Computed values

Calculations on Cu8Hg3RhSi4Te8Se8 [C2] with r2SCAN+rVV10 yield a volume of 24 Å³/atom.

With DFT (r2SCAN), we obtain for a neutral oxygen vacancy defect (VO) in ZrTi2O [Cmmm] (O-rich limit) a formation energy of 6.4 eV.

With DFT (r2SCAN), we obtain for vanadium diantimonide [I4/mcm] a magnetic moment of 0.0 μB/atom.

Calculations on YBi7Ge6O24 [R3] with r2SCANh yield a magnetic moment of 0.0 μB/atom.

With DFT (r2SCAN), we obtain for Ir2Sn2Si [P63/mmc] a calculated band gap of 0.0 eV.

With r2SCAN+rVV10, we obtain for the (101) surface of YPt2Ge [Pnma] a work function of 3.3 eV.

With r2SCAN, against HSE06's band edges, we obtain for bromine at an interstitial site (Br_i) in triclinic CaSi2O5 a defect's acceptor level, above the valence-band top of 3.09 eV and a defect's deepest level, from the nearer band edge of 3.09 eV.

With r2SCANh, we obtain for Zn12ThSi5O24 [P1] a formation energy of -2.3 eV/atom.

Calculations on PrScSi [I4/mmm] with r2SCAN+rVV10 yield a formation energy of -0.7 eV/atom.

With r2SCAN+U, we obtain for tricalcium tungstate [P21/c] a density of 5.17 g/cm³ and an energy above competing phases of 8 meV/atom.

With HSE06 with spin-orbit coupling, we obtain for alpha-lithium aluminum oxide [R-3m] a calculated band gap of 8.4 eV.

With r2SCAN+rVV10, we obtain for WTe4O5F20 [P-1] a volume of 15 Å³/atom.